Simulation summary

crystal & symmetry & case & method & K_0 [GPa] \\
\hline
Pb3Hg4Pd3 & #229 & - & r2SCAN+rVV10 & 80 \\
Mo2CH & #164 & - & r2SCAN meta-GGA & 270 \\
CoWSi & #91 & - & r2SCAN meta-GGA & 292 \\
HgPd5P & #123 & - & r2SCAN meta-GGA & 164 \\
Al3P3N8 & #166 & - & DFT (PBE) & 265 \\
Ru3TcNb4 & #229 & - & DFT (PBE) & 237 \\
Li2MgGe & Fm-3m & - & r2SCAN meta-GGA & 43 \\
BaSn2O4H2 & #11 & - & r2SCAN+rVV10 & 33 \\
Ni2LuB2 & #15 & - & r2SCAN meta-GGA & 179 \\
Be2Zr3C4 & #166 & - & r2SCAN meta-GGA & 223 \\
Li2Si2O5 & Ccc2 & - & r2SCAN meta-GGA & 83 \\
A15 IrTi3 & - & NM calculation & r2SCAN meta-GGA & 177 \\